Computed values

Al(dmap)(CH3)2 adsorbed on Al/Cu-terminated η2-CuAl(001) (axes b < c < a) (dmap: 1-dimethylamino-2-propoxide) was studied in rev-vdW-DF2, where its shortest Al–Cu bond length between adsorbate and surface equals 2.52 Å, its shortest bond from adsorbate Al to surface Al equals 2.67 Å, its shortest C–Al bond length between adsorbate and surface equals 2.26 Å, its shortest O–Al bond length between adsorbate and surface equals 1.91 Å, its shortest N–Al bond length between adsorbate and surface equals 2.18 Å and its maximum Al-C bond length within the adsorbate equals 2.12 Å.
Al(CH3CH(CH2)CH3)I adsorbed on Al/Cu-terminated θ-CuAl2(101) was studied in rev-vdW-DF2, where its shortest Al–Cu bond length between adsorbate and surface equals 2.37 Å, its shortest bond from adsorbate Al to surface Al equals 2.79 Å, its shortest I–Al bond length between adsorbate and surface equals 3.02 Å, its internal Al-C bond length of the adsorbate equals 1.98 Å, its longest carbon-carbon bond length in the adsorbate equals 1.54 Å and its internal Al-I bond length of the adsorbate equals 2.65 Å.